Formula, Symmetry, System, Theory, Remark, Magnetic moment [Bohr magnetons per atom], experiment
tetragonal MnBeZn2O4, "I-42m, #121", -0.8% uniaxial strain along [110], CAM-B3LYP, -, 0.62, -
hexagonal CoNi5, "P-6m2, #187", -, AM05+SOC, -, 0.82, -
trigonal VSTe, "P3m1, #156", -, r2SCAN+rVV10, -, 0.45, -
tetragonal FeGa2Te4, "P-42m, #111", -3.6% uniaxial strain along [001], PBEsol+SOC, not the ground state, 0.56, -
rhombohedral LaFeO3, -, -2.4% biaxial strain in the (0001) plane, PBEsol+SOC, -, 0.65, "unstrained LaFeO3 (orthorhombic perovskite, Pnma): saturation moment per atom 0.0088 μB (single crystal, in a saturating field, weak ferromagnetic moment of canted antiferromagnet, bulk)"
tetragonal Mn2NiAl3, "P4/mmm, #123", -, DFT (PBEsol), -, 0.70, -
RuTiAl, I4mm, +6.75% shear strain between [110] and [001], HSE12, -, 0.33, -
orthorhombic PtNO2F6, "Cmmm, #65", at 4.5 GPa, rVV10, -, 0.10, -
monoclinic LaRuCo2, "C2/m, #12", -, DFT (r2SCAN), -, 0.76, -
LaCo4Ga, Cmmm, -, DFT (PBEsol), -, 0.67, -
cubic ErAuCu4, "F-43m, #216", "+2.4% biaxial strain in the (001) plane, other dimensions held", DFT (PBEsol), -, 0.41, -
Fe3Al, Fm-3m, +1% biaxial strain in the (001) plane, WC, -, 1.51, unstrained Fe3Al (Fm-3m): saturation moment per atom 1.3 μB